Computed values

GGA-PBEsol predicts that a (110)-cut slab of intermetallic Ca2PdAu (about 10 Å thick, with Sc for the outermost Ca) has a DOS within ~0.2 eV of EF of 0.828 states/eV per atom.

GGA-PBEsol predicts that P_C (site 4 of 5) in Nb4W2C5 (niobium tungsten carbide) in #5 (1 in 15) has a ΔE_sub of 1.61 eV.

N12 gives a (001) slab of SrLa2SnO6 (strontium lanthanum tin oxide) in #14 (12.0 Å film) an ionisation energy of 4.83 eV.

LDA predicts that Al_Pd (4-fold site) in hexagonal GePd2 (16.7% Al) has a DOS within ~0.4 eV of EF of 0.404 states/eV per atom.